DFT results

| Compound | System | Theory | Remark | Height h above the top non-H atom of the adsorbate-free slab [angstrom] |
|---|---|---|---|---|
| (0001) face of ruthenium with 25% of its hcp hollows filled by oxygen in a 2×2 superstructure | N atom (in C6H18N3Sn; bonded to 2 C and Sn; N-C 1.41 to 1.45 Å, N-Sn 2.12 Å) of reacted Sn(NMe2)4 (split into C6H18N3Sn (on Ru) and C2H6N (on Ru)), coverage 0.99 per nm² | r2SCAN+rVV10 | other products may be lower | 2.2 |
| amorphous SiO2 surface at a coverage of 4.1 OH per nm² | N atom (in C16H41HfN4; bonded to 2 C and Hf; N-C 1.45 to 1.46 Å, N-Hf 2.08 Å; one of 2 alike) of reacted Hf(NEt2)4 (turned into C16H41HfN4 (with H from the slab, on O)), coverage 0.34 per nm² | r2SCAN+rVV10 | one small patch, and a learned potential made the glass; the surface is metastable, as it has a lower form; other products may be lower | 3.1 |